Calculated properties

- TaS2, free-standing 2D crystal, bilayer, 180° twist, S on top of S: DFT (LDA) electronic DOS in a window of about ±0.2 eV centered on the Fermi energy 0.782 states/eV per atom
- CoSe, free-standing 2D crystal, bilayer, 180° twist, Se on top of Se: rVV10 electronic DOS in a window of about ±0.2 eV centered on the Fermi energy 1.102 states/eV per atom, interlayer binding energy Eb of the two sheets 0.384 J m⁻²